FeZnBaH6 (F-43m) by DFT (PBE) → conduction-band effective mass 1.30 m0
Zn2CdMg3O6 (Cm) by DFT (PBE) → conduction-band effective mass 0.25 m0
ordered W0.5Mo0.5Se2 (P-6m2), (0001)-plane biaxial strain: -0.8% by PBE+D3(BJ) → conduction-band effective mass 0.47 m0
ordered Na0.5Li0.5Ta0.5Nb0.5O3 (R3) by vdW-DF-cx → conduction-band effective mass 1.06 m0
CuAgBr2 (R3m), uniaxially strained by +2.25% along [0001] by revPBE → conduction-band effective mass 0.21 m0
double perovskite WMgSr2O6 (I4/m) by r2SCAN meta-GGA → conduction-band effective mass 1.22 m0
InLiPI (R3m), 1 GPa by PBE+D3(BJ) → conduction-band effective mass 0.38 m0
cubic perovskite HfCaO3 by DFT (PBE) → conduction-band effective mass 0.52 m0
GaAlSb2 (Cm), +4.5% shear strain between [100] and [010] by vdW-DF-cx → conduction-band effective mass 0.03 m0
Pb3STe2 (I4/mmm), (001)-plane biaxial strain: +1.6% by DFT-LDA → conduction-band effective mass 0.15 m0
HfGe3O8 (P2) by DFT (PBEsol) → conduction-band effective mass 0.33 m0
AlNaSi2O6 jadeite, +1.5% equibiaxial strain in (001), other strain components zero by DFT (PBE) → conduction-band effective mass 0.42 m0